| Formula | Space group | Method | Result |
|---|---|---|---|
| TlNiInI6 | C2/c | r2SCAN+U | formation energy -0.51 eV/atom |
| InC | F-43m | r2SCAN+rVV10 | net magnetic moment 0.00 μB/atom |